formula; case; method; remark; result
the reaction N2H4* + F* → NH2NH* + HF* on Ir(111); -; harmonic transition-state theory on optB88-vdW//rev-vdW-DF2; the same calculation in rev-vdW-DF2 missed its lab check on barriers; log10 of the backward rate constant in s⁻¹ (300 °C, per site at unit coverages) 9.6
dissociation of adsorbed CH2NH2 into adsorbed CHNH2 and H on Mo/N-terminated β-Mo2N(001); -; harmonic transition-state theory on r2SCAN+rVV10//rev-vdW-DF2; the same calculation in rev-vdW-DF2 missed its lab check on barriers; log10 of the backward rate constant in s⁻¹ (300 °C, per site at unit coverages) 6.7
*SiI3N(C(CH3)(NCH3))(CH3) → *SiI2N(C(CH3)(NCH3))(CH3) + *I on CoSi(100) (Co/Si-term.); -; harmonic transition-state theory on rev-vdW-DF2; "this method missed its lab check on barriers; the saddle is mainly another motion than the bond's breaking"; "log10 of the backward rate constant in s⁻¹ (300 °C, per site at unit coverages) -3.7; log10 of the reaction probability per collision from the gas (300 °C) 0.0"
the reaction HfHCl* → HfCl* + H* on Hf/N-terminated HfN(100); -; harmonic transition-state theory on optB88-vdW//rev-vdW-DF2; "the same calculation in rev-vdW-DF2 missed its lab check on barriers; the program warned about an electronic state"; log10 of the backward rate constant in s⁻¹ (300 °C, per site at unit coverages) 9.4
Al(C2H5)3Br* + TiBr3* -> Al(C2H5)2Br* + Ti(C2H5)Br3* on γ-TiAl(110) with Al termination; -; harmonic transition-state theory on r2SCAN+rVV10//rev-vdW-DF2; "the same calculation in rev-vdW-DF2 missed its lab check on barriers; the slab's lower magnetic state isn't used"; log10 of the backward rate constant in s⁻¹ (300 °C, per site at unit coverages) 2.5
reaction Ti(N(CH3)2)3(Cp)* → Ti(N(CH3)2)3* + (Cp)* on Si-terminated TiSi(210) (axes b < c < a); -; harmonic transition-state theory on RPBE//rev-vdW-DF2; -; "log10 of the backward rate constant in s⁻¹ (300 °C, per site at unit coverages) -4.5; log10 of the reaction probability per collision from the gas (300 °C) -22.5"
decomposition of SiBrCl* into SiBr* and Cl* over Si/Ti-terminated TiSi2(131) in the C54 phase (lattice constants ordered a < b < c); -; harmonic transition-state theory on optB88-vdW//rev-vdW-DF2; "the same calculation in rev-vdW-DF2 missed its lab check on barriers; a lower minimum than the products' lies just after the saddle"; log10 of the backward rate constant in s⁻¹ (300 °C, per site at unit coverages) 12.5
surface step Al(CH3)2* + RhCl3* → Al(CH3)2Cl* + RhCl2* on the Al/Rh-terminated (110) face of RhAl; -; harmonic transition-state theory on RPBE//rev-vdW-DF2; "close to its periodic image, so may depend on the cell's size; no saddle, as the path falls straight to the products"; log10 of the backward rate constant in s⁻¹ (300 °C, per site at unit coverages) 4.5
reaction Ru(dmbd)(CO)2* → Ru(dmbd)(CO)* + CO* on Ru(10-15); dmbd: 2,3-dimethylbutadiene; harmonic transition-state theory on rev-vdW-DF2; "this method missed its lab check on barriers; the barrier may be far too high, as the path may not begin at the reactant's lowest pose; the path may not begin at the reactant's pose"; log10 of the backward rate constant in s⁻¹ (300 °C, per site at unit coverages) 7.7
IrH(PF3)4* decomposition to IrH(PF3)3* + PF3* on an Si-terminated IrSi(011) slab with axes labelled so that b < a < c; -; harmonic transition-state theory on RPBE//rev-vdW-DF2; no saddle, as the path falls straight to the products; "log10 of the backward rate constant in s⁻¹ (300 °C, per site at unit coverages) -9.3; log10 of the reaction probability per collision from the gas (300 °C) -18.6"
the reaction SiCl3I* → SiCl2I* + Cl* on Si-terminated Mo3Si(110); -; harmonic transition-state theory on rev-vdW-DF2; "this method missed its lab check on barriers; DFT didn't follow the whole path"; "log10 of the backward rate constant in s⁻¹ (300 °C, per site at unit coverages) -0.3; log10 of the reaction probability per collision from the gas (300 °C) 0.0"
elementary step MoOI2* + * → MoOI* + I* on Mo(321); -; harmonic transition-state theory on rev-vdW-DF2; this method missed its lab check on barriers; log10 of the backward rate constant in s⁻¹ (300 °C, per site at unit coverages) 9.1
surface reaction MoO2Cl2_ad → MoO2Cl_ad + Cl_ad on Si-terminated MoSi2(112) (tetragonal phase) in the presence of 12.1 coadsorbed O per nm²; supercell area of 1.24 nm²; harmonic transition-state theory on r2SCAN+rVV10//rev-vdW-DF2; "the same calculation in rev-vdW-DF2 missed its lab check on clean surfaces' barriers; the surface itself rearranges; the layer rearranges into a higher form than its reference, and a lower one may exist; the layer has a lower arrangement that the search missed; the saddle has no imaginary mode on a rigid slab; may include a further rebuilding of the surface; DFT didn't follow the whole path"; log10 of the backward rate constant in s⁻¹ (300 °C, per site at unit coverages) -4.8
I* + H2O* → OH* + HI* on Al-terminated Al3Ti(110); -; harmonic transition-state theory on optB88-vdW//rev-vdW-DF2; the same calculation in rev-vdW-DF2 missed its lab check on barriers; log10 of the backward rate constant in s⁻¹ (300 °C, per site at unit coverages) 11.0
the reaction SiI2OCH(CH2N(CH3)2)(CH3)* → dmap* + SiI2* on Ni/Si-terminated NiSi(111); dmap: 1-dimethylamino-2-propoxide; harmonic transition-state theory on optB88-vdW//rev-vdW-DF2; "the same calculation in rev-vdW-DF2 missed its lab check on barriers; the surface itself rearranges; a bond is so stretched that an adsorbate may be little more than its pieces"; log10 of the backward rate constant in s⁻¹ (300 °C, per site at unit coverages) 4.0
reaction Cu(hfac)(cod)* + H* → Cu(cod)* + Hhfac* on Cu(111); Hhfac: hexafluoroacetylacetone (enol), cod: 1,5-cyclooctadiene, hfac: hexafluoroacetylacetonate; harmonic transition-state theory on RPBE//rev-vdW-DF2; "a lower minimum than the products' lies just after the saddle; DFT didn't follow the whole path"; log10 of the backward rate constant in s⁻¹ (300 °C, per site at unit coverages) 3.2
the reaction AlHCl* → AlH* + Cl* on Al/Ir-terminated IrAl(110); -; harmonic transition-state theory on rev-vdW-DF2; this method missed its lab check on barriers; log10 of the backward rate constant in s⁻¹ (300 °C, per site at unit coverages) 11.6
the reaction SiH3SiH2SiH2* → SiH2SiH2* + SiH3* on Si-terminated NbSi2(10-12); -; harmonic transition-state theory on r2SCAN+rVV10//rev-vdW-DF2; "the same calculation in rev-vdW-DF2 missed its lab check on barriers; an adsorbate has partly split"; log10 of the backward rate constant in s⁻¹ (300 °C, per site at unit coverages) 3.0
reaction Al(CH3CH(CH2)CH3)(Me-amd)* → Al(CH3CH(CH2)CH3)* + Me-amd* on Al-terminated RuAl(100); Me-amd: N,N'-dimethylacetamidinate; harmonic transition-state theory on r2SCAN+rVV10//rev-vdW-DF2; "the same calculation in rev-vdW-DF2 missed its lab check on barriers; a lower minimum than the products' lies just after the saddle"; log10 of the backward rate constant in s⁻¹ (300 °C, per site at unit coverages) 9.5
reaction SiHF3* → SiHF2* + F* on Ru/Si-terminated CsCl-type RuSi(110); -; harmonic transition-state theory on rev-vdW-DF2; "this method missed its lab check on barriers; the barrier may be too low, as DFT didn't follow the whole path; it probably has a faster way to split; DFT didn't follow the whole path"; "log10 of the backward rate constant in s⁻¹ (300 °C, per site at unit coverages) -0.3; log10 of the reaction probability per collision from the gas (300 °C) -10.4"
dissociation of adsorbed CH2OH into CHOH* and H* on Si-terminated TaSi2(10-12); -; harmonic transition-state theory on r2SCAN+rVV10//rev-vdW-DF2; "the same calculation in rev-vdW-DF2 missed its lab check on barriers; the surface itself rearranges"; log10 of the backward rate constant in s⁻¹ (300 °C, per site at unit coverages) 6.2
*Co(CH2CHCH2)(CO)3 → *Co(CO)3 + *CH2CHCH2 on the Si-terminated (111) facet of CoSi2; -; harmonic transition-state theory on r2SCAN+rVV10//rev-vdW-DF2; "the same calculation in rev-vdW-DF2 missed its lab check on barriers; DFT didn't follow the whole path"; "log10 of the backward rate constant in s⁻¹ (300 °C, per site at unit coverages) -11.4; log10 of the reaction probability per collision from the gas (300 °C) -7.3"
Ta(CH3)* + H* → Ta* + CH4* step on the Al-terminated (110) facet of Al3Ta; -; harmonic transition-state theory on r2SCAN+rVV10//rev-vdW-DF2; "the same calculation in rev-vdW-DF2 missed its lab check on barriers; the saddle is only one stage's, and another may be higher; DFT didn't follow the whole path"; log10 of the backward rate constant in s⁻¹ (300 °C, per site at unit coverages) 9.2
the reaction SiH3Br* → SiH2Br* + H* on Si-terminated tetragonal WSi2(112); -; harmonic transition-state theory on RPBE//rev-vdW-DF2; -; "log10 of the backward rate constant in s⁻¹ (300 °C, per site at unit coverages) -2.6; log10 of the reaction probability per collision from the gas (300 °C) -9.8"
SiH3SiH2SiH2* decomposition to SiH3SiH2* + SiH2* on an Ni-terminated δ-Ni2Si(100) slab with axes labelled so that b < a < c; -; harmonic transition-state theory on RPBE//rev-vdW-DF2; "a bond is so stretched that an adsorbate may be little more than its pieces; only an estimate, as no saddle converged"; log10 of the backward rate constant in s⁻¹ (300 °C, per site at unit coverages) 5.9
cyclo[C(CH3)(SiCl)CHCHCHCH](ad) → CH3C5H4(ad) + SiCl(ad) on PtSi(011) (Si-terminated, axes b < a < c); -; harmonic transition-state theory on rev-vdW-DF2; "this method missed its lab check on barriers; no saddle, as the path falls straight to the products"; log10 of the backward rate constant in s⁻¹ (300 °C, per site at unit coverages) 7.0
the reaction AlH2(N(CH3)3)* → AlH(N(CH3)3)* + H* on Rh(111); -; harmonic transition-state theory on r2SCAN+rVV10//rev-vdW-DF2; "the same calculation in rev-vdW-DF2 missed its lab check on barriers; the slab's lower magnetic state isn't used"; log10 of the backward rate constant in s⁻¹ (300 °C, per site at unit coverages) 12.5
dissociation of adsorbed SiCl2 to adsorbed SiCl and Cl on Sc/Si-terminated ScSi(010) (unit cell with c < a < b); -; harmonic transition-state theory on rev-vdW-DF2; "this method missed its lab check on barriers; the program warned about an electronic state; a bond is so stretched that an adsorbate may be little more than its pieces; the barrier may be far too high, as the path may not begin at the reactant's lowest pose; only an estimate, as no saddle converged"; log10 of the backward rate constant in s⁻¹ (300 °C, per site at unit coverages) -3.2
reaction Al(CH3CH(CH2)CH3)2(iPr-amd)* → Al(CH3CH(CH2)CH3)2* + iPr-amd* on Al/Ni-terminated NiAl(110); iPr-amd: N,N'-diisopropylacetamidinate; harmonic transition-state theory on RPBE//rev-vdW-DF2; "a much lower path may exist; only an estimate, as no saddle converged"; "log10 of the backward rate constant in s⁻¹ (300 °C, per site at unit coverages) -8.1; log10 of the reaction probability per collision from the gas (300 °C) -35.5"
decomposition of surface-bound H2O2 to 2 surface-bound OH fragments on the W(110) facet; -; harmonic transition-state theory on r2SCAN+rVV10//rev-vdW-DF2; "the same calculation in rev-vdW-DF2 missed its lab check on barriers; no saddle, as the path falls straight to the products; a reactant or product has no intact minimum"; log10 of the backward rate constant in s⁻¹ (300 °C, per site at unit coverages) -21.0